First-principles data

Within DFT (r2SCAN), Ca$_{3}$Zn$_{2}$Al$_{9}$ (space group #71) is found to have an elastic constant C$_{11}$ of 122 GPa, an elastic constant C$_{12}$ of 44.3 GPa, an elastic constant C$_{13}$ of 28.3 GPa, an elastic constant C$_{22}$ of 116 GPa, an elastic constant C$_{23}$ of 35.8 GPa and an elastic constant C$_{33}$ of 107 GPa.

Within DFT (r2SCAN), TiTa2S4 (space group C2/m) is found to have an elastic constant C$_{44}$ of 78.8 GPa, an elastic constant C$_{55}$ of 70.6 GPa, an elastic constant C$_{66}$ of 57.9 GPa, an elastic constant C$_{15}$ of -17.0 GPa, an elastic constant C$_{25}$ of 23.7 GPa and an elastic constant C$_{35}$ of 3.1 GPa.

Y$_{4}$AgTe$_{3}$ (space group #65) was studied in r²SCAN+rVV10, where its elastic constant C$_{44}$ equals 11.9 GPa, its elastic constant C$_{55}$ equals 60.4 GPa and its elastic constant C$_{66}$ equals 15.6 GPa.

Within r²SCAN+U, NiNb$_{2}$O$_{6}$ (nickel niobate) (space group #1) is found to have an elastic constant C$_{44}$ of 80.3 GPa, an elastic constant C$_{55}$ of 89.2 GPa, an elastic constant C$_{66}$ of 86.7 GPa, an elastic constant C$_{14}$ of 2.3 GPa, an elastic constant C$_{15}$ of -41.5 GPa and an elastic constant C$_{16}$ of 4.8 GPa.

La6CoIr2Au (space group R3) was studied in DFT (r2SCAN), where its elastic constant C$_{11}$ equals 48.9 GPa, its elastic constant C$_{12}$ equals 22.8 GPa, its elastic constant C$_{13}$ equals 24.8 GPa, its elastic constant C$_{33}$ equals 58.0 GPa, its elastic constant C$_{44}$ equals 18.4 GPa and its elastic constant C$_{14}$ equals -1.0 GPa.

Within DFT (r2SCAN), Cr$_{3}$Pt$_{5}$ (space group #65) is found to have an elastic constant C$_{44}$ of 134 GPa, an elastic constant C$_{55}$ of 135 GPa and an elastic constant C$_{66}$ of 144 GPa.

Sc$_{8}$Ge$_{3}$PTe$_{4}$ (space group #166) was studied in DFT (r2SCAN), where its elastic constant C$_{11}$ equals 139 GPa, its elastic constant C$_{12}$ equals 39.1 GPa, its elastic constant C$_{13}$ equals 47.7 GPa, its elastic constant C$_{33}$ equals 129 GPa, its elastic constant C$_{44}$ equals 57.5 GPa and its elastic constant C$_{14}$ equals -14.2 GPa.

BaPtIn2 (space group Cmcm) was studied in DFT (r2SCAN), where its elastic constant C$_{44}$ equals 21.3 GPa, its elastic constant C$_{55}$ equals 46.1 GPa and its elastic constant C$_{66}$ equals 23.3 GPa.

Within r²SCAN+rVV10, GaAlSe3 (space group Cmc21) is found to have an elastic constant C$_{44}$ of 5.2 GPa, an elastic constant C$_{55}$ of 36.7 GPa and an elastic constant C$_{66}$ of 15.6 GPa.

Within DFT (r2SCAN), Sc$_{5}$CO$_{5}$ (space group #12) is found to have an elastic constant C$_{46}$ of 2.1 GPa.

Within DFT (r2SCAN), Y2RhSnSi (space group C2/m) is found to have an elastic constant C$_{11}$ of 168 GPa, an elastic constant C$_{12}$ of 69.2 GPa, an elastic constant C$_{13}$ of 41.3 GPa, an elastic constant C$_{22}$ of 169 GPa, an elastic constant C$_{23}$ of 62.7 GPa and an elastic constant C$_{33}$ of 167 GPa.

K2SmP2S7 (space group C2) was studied in r²SCAN+rVV10, where its elastic constant C$_{11}$ equals 61.1 GPa, its elastic constant C$_{12}$ equals 12.7 GPa, its elastic constant C$_{13}$ equals 7.0 GPa, its elastic constant C$_{22}$ equals 52.5 GPa, its elastic constant C$_{23}$ equals 8.7 GPa and its elastic constant C$_{33}$ equals 29.5 GPa.

TaWSi4 (space group C2/m) was studied in DFT (r2SCAN), where its elastic constant C$_{46}$ equals -0.3 GPa.

Within DFT (r2SCAN), Ca$_{2}$ZrPt$_{3}$Ge$_{4}$ (space group #115) is found to have an elastic constant C$_{11}$ of 145 GPa, an elastic constant C$_{12}$ of 80.0 GPa, an elastic constant C$_{13}$ of 97.1 GPa, an elastic constant C$_{33}$ of 166 GPa, an elastic constant C$_{44}$ of 36.5 GPa and an elastic constant C$_{66}$ of 32.5 GPa.

Within DFT (r2SCAN), Na2CuF4 (space group P21/c) is found to have an elastic constant C$_{46}$ of 6.6 GPa.

Y2Al3Sn4 (space group Cmce) was studied in DFT (r2SCAN), where its elastic constant C$_{44}$ equals 34.2 GPa, its elastic constant C$_{55}$ equals 22.6 GPa and its elastic constant C$_{66}$ equals 31.9 GPa.